Calculated properties

crystal, space group, theory, cell volume per atom [Å^3/atom]
Na₃LaOs₂Si₂O₁₂, "Pn-3, No. 201", hybrid DFT (HSE06), 10
BiCuVO6, P-31m, r2SCAN+rVV10, 12